{"formula": "MgNa2Pb", "sg": "P6_3/mmc, #194", "case": "neutral Pb vacancy, 32 atoms per supercell", "xc": "r2SCAN", "remark": "doubtful: the moment doesn't fit the electron count, so bands are partly filled on this k-mesh", "total magnetization of the cell [Bohr magnetons]": 1.118, "maximum atom-resolved spin moment [Bohr magnetons]": 0.020}
{"formula": "NbO8TaY2", "sg": "C2, #5", "case": "neutral Nb vacancy, 48 atoms per supercell", "xc": "r2SCAN", "total magnetization of the cell [Bohr magnetons]": 5, "maximum atom-resolved spin moment [Bohr magnetons]": 1.292}